We ran r2SCAN+rVV10 on vacancy-compensated Al-doped Hf0.5Zr0.5O2 (monoclinic, P21/c) with 6.25% Al on cation sites and 1.56% vacancies on O sites (clamped to the polar phase's (001) plane at +1% biaxial strain, in its own lowest orientation, one quasi-random Hf15Zr15Al2O63 cell) and found that its mean Bader charge on Al atoms is 2.59 e, its mean Bader charge on Hf atoms is 2.72 e, its mean Bader charge on Zr atoms is 2.68 e and its mean Bader charge on O atoms is -1.37 e.

We ran r²SCAN on the fcc Cu(111) / 4 atomic planes of bcc Nb(110) / fcc Cu(111) junction (listed from the bottom up, matched at 14:10:14 surface cells, strained by up to 2.1%, each crystal's close-packed rows turned from the last one's by 9° then 9°, the two leads aligned) (remark: this method missed its lab check; an idealized interface) and found that its W_ad (Nb/upper Cu) is 3.23 J m-2.

We ran transition-state theory on r2SCAN+rVV10 on MoO2Cl2 adsorbed on a full inhibitor layer of acetic acid (bound by AcOH → C2H3O2* + ½ H2; 7.4 per nm²) on clean tungsten (110) surface (1.48 nm² cell) (remark: not checked against measurements; the adsorbed precursor is ionized, so this holds only at about one per cell; with estimated vibrations) and found that its Arrhenius desorption activation energy of the intact molecule at 400 °C is 0.68 eV, its log10(A_des / s⁻¹) for molecular desorption at 400 °C is 16.4, its log10 of the molecular desorption rate constant in s⁻¹ at 250 °C is 9.8, its log10 of the molecular desorption rate constant in s⁻¹ at 400 °C is 11.3 and its log10 of the molecular desorption rate constant in s⁻¹ at 550 °C is 12.2.

When a Cl atom (bonded to Si of the surface) of the adsorbed product of the step HfCl4 → HfCl3* + Cl* on pristine (0001) facet of β-phase Si3N4 (coverage 0.67 per nm²) is calculated with PBEsol ΔSCF on r2SCAN+rVV10 geometries (remark: not checked against measurements; the surface is metastable, as it has a lower form; the product may have lower forms), the Cl 2p3/2 core-electron binding energy shift (ΔCEBE) relative to Cl bound to Hf in an isolated HfCl4 molecule is -1.79 eV.

When the reaction H(g) → H(surface) on initially bare Al(111), after adsorbing 3.6 H per nm² (0.83 nm² cell) is calculated with r2SCAN+rVV10 (remark: this method missed its lab check), the mean energy of reaction for building up this coverage from zero is -2.11 eV.

When the reaction SiH2Cl2(g) → SiH2Cl* + Cl* (dissociative adsorption; SiH2Cl goes to the Ge atom and Cl to the Si atom) at the two atoms of one dimer (bare Si and bare Ge) on otherwise H-terminated Si0.5Ge0.5(001)-(2×1), coherently strained to Si (−2.0% strain) (2.36 nm² cell) is calculated with transition-state theory on HSE06-D3(BJ)//r2SCAN+rVV10 (remark: r2SCAN+rVV10 missed its lab check on barriers; a barrierless path may exist; one random arrangement of the alloy), the common logarithm of the barrier-crossing frequency per free site, in s⁻¹, from the gas at 1 Torr and 400 °C is 3.3, the common logarithm of the barrier-crossing frequency per free site, in s⁻¹, from the gas at 1 Torr and 600 °C is 2.9, the common logarithm of the barrier-crossing frequency per free site, in s⁻¹, from the gas at 1 Torr and 800 °C is 2.6, the common logarithm of the barrier-crossing frequency per free site, in s⁻¹, from the gas at 1 Torr and 1000 °C is 2.5, the log10 of the surface reaction rate constant in s⁻¹, starting from the adsorbed state, at 400 °C is 10.5 and the log10 of the surface reaction rate constant in s⁻¹, starting from the adsorbed state, at 600 °C is 10.8.

We ran PBEsol + Boltzmann transport with a constant mean free path on C49 TiSi2 (Cmcm) (r2SCAN structure, axes a < c < b) (remark: the same calculation in r2SCAN missed its lab check; a component's sign depends on the scattering that is assumed; so anisotropic that a polycrystal's value can lie far from the mean) and found that its ordinary R_H at 295 K (H ∥ a, low-field limit, negative if electron-like) is -8.49 ×10⁻¹⁰ m³/C, its initial slope dρ_H/dB of the ordinary Hall resistivity for B ∥ b at 295 K (negative if electron-like) is 0.388 ×10⁻¹⁰ m³/C, its low-field ordinary R_H (295 K, H ∥ c) is -1.56 ×10⁻¹⁰ m³/C and its directionally averaged low-field Hall coefficient R_0 at T = 295 K is -3.22 ×10⁻¹⁰ m³/C.

We ran ωB97M-V//r2SCAN+rVV10 on CH4 on amorphous SiO2 with 2.1 trimethylsiloxy (OSiMe3) and 2.1 OH groups per nm² (coverage 0.69 per nm², intact) (remark: not checked against measurements; one small patch, and a learned potential made the glass; the surface is metastable, as it has a lower form) and found that its adsorbate binding energy E_b (more negative = stronger binding) is -0.22 eV.

We ran r²SCAN on an O atom (bonded to 3 In; 3.45 Å from the defect) at an O vacancy holding one H (charge +1; as H on metal; the missing O was bonded to 3 In and 1 Ga; nearest metals In at 2.2 Å, In at 2.3 Å, Zn at 2.8 Å, In at 2.8 Å and Ga at 3.3 Å) in amorphous In-Ga-Zn-O (In:Ga:Zn = 4:1:1) (remark: such values missed their lab check; a learned potential made the glass) and found that its C_Q(¹⁷O) is 3.46 MHz and its electric-field-gradient (EFG) asymmetry η is 0.53.

When Au on Ga's site in wurtzite GaN (P63mc) is calculated with DD-RSH-CAM, the 300 K emission peak width (FWHM) for capture of a VBM hole by the -1 charge state is 0.43 eV.

We ran scalar-relativistic r2SCAN on a free pair of neutral neon and indium atoms (lowest electronic state found) and found that its energy of the highest occupied orbital at an internuclear distance of 0.5 Å is -4.21 eV, its energy of the highest occupied orbital at an internuclear distance of 0.6 Å is -4.11 eV, its energy of the highest occupied orbital at an internuclear distance of 0.7 Å is -3.85 eV, its energy of the highest occupied orbital at an internuclear distance of 0.8 Å is -3.64 eV, its energy of the highest occupied orbital at an internuclear distance of 0.9 Å is -3.60 eV and its energy of the highest occupied orbital at an internuclear distance of 1 Å is -3.92 eV.

When the bond scission of adsorbed SiI3N(CH3)2 that gives N(CH3)2* and SiI3* on the Si-terminated (10-12) surface of TaSi2 is calculated with RPBE//rev-vdW-DF2 (remark: only an estimate, as no saddle converged; further bonds break past the saddle), the E_TS − E(gas-phase reactant) is 0.77 eV.

When an interstitial C atom in Si (silicon) (charge +1, spin 1/2, about C2v symmetry, nucleus: Si with 4 Si at 2.34 to 2.36 Å, 6.77 Å from the atom with the most spin, mean of 4 alike) is calculated with PBEsol on HSE06 geometries (remark: another electronic state than HSE06's; the isotropic part lacks core polarization), the A_iso(²⁹Si) is -2.17 MHz and the ²⁹Si anisotropic HFCC A_aniso (A∥ = A_iso + 2A_aniso) is 0.05 MHz.

We ran r2SCAN+rVV10 on single Ga vacancy in a freestanding GaTe monolayer (remark: such values missed their lab check) and found that its (+/0) defect level above the top of the valence band is -0.14 eV, its (+/0) defect level below the bottom of the conduction band is 1.98 eV, its ε(+1/0) vs. vacuum is -5.67 eV, its (0/−) defect level above the top of the valence band is 0.68 eV, its (0/−) defect level below the bottom of the conduction band is 1.17 eV and its ε(0/-1) vs. vacuum is -4.86 eV.

We ran r²SCAN on an O atom (bonded to 4 In; to 3 In without the defect; 2.73 Å from the defect) at an O vacancy holding two H (charge 0; as two H on metals; the missing O was bonded to 3 In; nearest metals In at 1.7 Å, In at 2.3 Å, In at 2.3 Å, In at 3.1 Å and In at 3.6 Å) in amorphous In-Ga-Zn-O (In:Ga:Zn = 10:1:1) (remark: not checked against measurements; a learned potential made the glass; with the core hole its sign may differ) and found that its O 1s binding energy shift in the initial-state approximation, relative to the O mean in the pristine film is 0.19 eV and its initial-state O 1s core-level binding energy shift relative to the same atom in the defect-free structure is 0.18 eV.

We ran RPBE//r2SCAN+rVV10 on the reaction Zr(acac)* + F* + Sn(acac)2(g) → Zr(acac)2* + SnF(acac)(g) at a top Zr atom (originally bonded to 6 F) on (100) crystal plane of beta-phase ZrF4, as a surface (1.54 nm² cell) (remark: not checked against measurements; crowded by its periodic images) and found that its ligand-uptake reaction energy is 0.66 eV.

We ran PBEsol on the (31-41) twin boundary in hcp Os (remark: not checked against measurements) and found that its work of separation of the interface is 6.06 J m-2.

We ran ωB97M-V/SMD//B3LYP-D4 on the reaction in water of the OH⁻ anion with the silicon nitride model compound Si(NH2)3-NHSi(NH2)3 to break the Si–N bond (3 further explicit waters, etchant at 1 mol/L, associative path) (remark: this method missed its lab check; ωB97M-V's Si-N barriers are far below those from measured etch rates) and found that its free energy of activation ΔG_act (25 °C, max. rise from reactants or any prior minimum) is 72.2 kJ/mol, its log10(k_Eyring/s⁻¹) per bond at 25 °C with 1 mol/L etchant is 0.1 and its per-bond log_10(k_TST/L mol⁻¹ s⁻¹) at 25 °C in the dilute limit is 0.1.

When the gas-phase reaction PbCl4 → PbCl3 + Cl is calculated with a collision-limit estimate on PBE0-D3(BJ) (remark: not checked against measurements), the log10(k∞,max/s⁻¹) at 200 °C is -9.1, the log10(k∞,max/s⁻¹) at 300 °C is -4.4 and the log10(k∞,max/s⁻¹) at 400 °C is -1.1.

When an interstitial H atom in AlN (aluminum nitride) (charge 0, spin 1/2, about C3v symmetry, nucleus: Al with 4 N at 1.89 to 1.92 Å and 1 H at 1.97 Å, 1.97 Å from the atom with the most spin, mean of 3 alike) is calculated with DD-PBE0 on HSE06 geometries (remark: this charge is never the stable one; the isotropic part lacks core polarization), the a_iso(²⁷Al) is -12.4 MHz and the ²⁷Al dipolar hyperfine coupling b (A_∥ = a_iso + 2b) is 1.38 MHz.

When the Σ53 (950)[001] symmetric tilt grain boundary in bcc Mo is calculated with r²SCAN, the shortest Mo-Mo contact is 2.42 Å.

When interstitial Ru in monoclinic HfO2 (P21/c) (net spin 2 μB at charge +4 and 1 μB at charge +3) is calculated with r²SCAN (remark: an unsure charge correction; such values missed their lab check), the photoluminescence linewidth at 0 K for recombination of a conduction-band electron with the defect in charge state +4 is 0.49 eV.

We ran r2SCAN-D4//ωB97X-D3(BJ) on the product complex of the gas-phase ligand exchange Rh(cod)Cp + AlH3 → RhH(cod) + AlH2Cp (singlet; cod: 1,5-cyclooctadiene) (remark: not checked against measurements) and found that its ΔH_298 with respect to the isolated reactants is -100.3 kJ/mol.

We ran r2SCAN+rVV10//rev-vdW-DF2 on BH2F on the (111) surface of rhodium (remark: the same calculation in rev-vdW-DF2 missed its lab check on binding energies; some starts fell apart, so it may be short-lived; the slab's lower magnetic state isn't used) and found that its harmonic free energy of adsorption at 10 Pa and 200 °C is 0.78 eV, its harmonic free energy of adsorption at 10 Pa and 300 °C is 0.96 eV and its harmonic free energy of adsorption at 10 Pa and 400 °C is 1.13 eV.

We ran r2SCAN on HSE06 geometries on the C-O pair (C_i–O_i) in 4H-silicon carbide (P63mc, hexagonal) (4H polytype, charge -1, spin 1/2, about Cs symmetry, nucleus: Si with 4 C at 1.76 to 1.89 Å, 1.76 Å from the atom with the most spin) (remark: the isotropic part lacks core polarization) and found that its A_iso(²⁹Si) is 31.6 MHz and its ²⁹Si anisotropic HFCC A_aniso (A∥ = A_iso + 2A_aniso) is 0.85 MHz.

When the gas-phase reaction Mo(cyclo[CH2CHCHCHCHCHCH])(CO)2 + C6H5OH → MoH(cyclo[CH2CHCHCHCHCHCH])(OC6H5)(CO)2 (second reactant: a molecular model of a phenolic hydroxyl; surface modeled: an oxidised carbon mask, or a resist) is calculated with ωB97M-V//ωB97X-D3(BJ) (remark: not checked against measurements), the activation enthalpy at 298 K relative to the separated reactants on the singlet surface is 2.7 kJ/mol.

We ran LDA on wz-AlN with a cation-site Sb concentration of 4.17% (stress-free, one quasi-random Al46Sb2N48 cell) and found that its static dielectric constant perpendicular to c at fixed strain is 8.88 and its ε_33^S (static) is 12.06.

When the gas-phase reaction InH2(iPr) → InH2 + iPr is calculated with r2SCAN-D4//PBE0-D3(BJ) (remark: not checked against measurements), the bond dissociation energy at 298 K (as an enthalpy) is 197.0 kJ/mol.

We ran r2SCAN-D4//ωB97X-D3(BJ) on the gas-phase reaction e + Ge(SH) → Ge⁺ + SH + 2e (remark: not checked against measurements) and found that its thermodynamic threshold energy at 0 K is 11.39 eV.

We ran optB88-vdW//rev-vdW-DF2 on CH3O/IrAl(110), Al/Ir-terminated surface (1.02 nm² cell) (remark: not checked against measurements; the surface itself rearranges) and found that its Ē_f per adsorbate (θ = 6.8 nm⁻², zero of energy: CH4(g), H2O(g), H2(g)) is 0.26 eV, its Ē_f per adsorbate (θ = 7.8 nm⁻², zero of energy: CH4(g), H2O(g), H2(g)) is 0.31 eV, its Ē_f per adsorbate (θ = 8.8 nm⁻², zero of energy: CH4(g), H2O(g), H2(g)) is 0.29 eV, its Ē_f per adsorbate (θ = 9.8 nm⁻², zero of energy: CH4(g), H2O(g), H2(g)) is 0.44 eV and its Ē_f per adsorbate (θ = 11.7 nm⁻², zero of energy: CH4(g), H2O(g), H2(g)) is 0.60 eV.

When a free pair of neutral chromium and rhenium atoms (lowest electronic state found, relative to the separate atoms) is calculated with scalar-relativistic CCSD(T) (remark: not checked against measurements; lacks spin-orbit coupling, which matters here; less sure, as one determinant describes the pair poorly), the interaction potential at an internuclear distance of 1.6 Å is 2.122 eV.

We ran r2SCAN+rVV10 on Ca and Si co-doped wurtzite Al0.67Sc0.33N (2.08% and 2.08% of cation sites, respectively) (stress-free, one quasi-random Al30Sc16SiCaN48 cell) and found that its average volume per cation is 23.19 Å^3, its unit-cell c/a ratio is 1.531 and its mean wurtzite internal parameter u is 0.3950.